Simulation summary

- Al₁₂Ta₃W [Immm]: DFT-PBEsol formation enthalpy -0.27 eV per atom